In experiments on BaSnS2 (P21/c), the band gap is 2.4 eV (monoclinic). At the PBE0 level, BaSnS₂ (space group P2₁/c) (r2SCAN+rVV10 optimized structure) shows a calculated VBM–CBM gap of 3.02 eV.
According to r2SCAN+D3, wurtzite-derived beryllium silicon nitride has an elastic stiffness constant C33 of 553 GPa, an elastic stiffness constant C44 of 170 GPa and an elastic stiffness constant C66 of 198 GPa.